First-principles data

Within r²SCAN, LiPdCu (#65) is found to have a volume of 13 Å³/atom.
Li₂InPb (#225) was studied in PBEsol, where its volume equals 20 Å³/atom.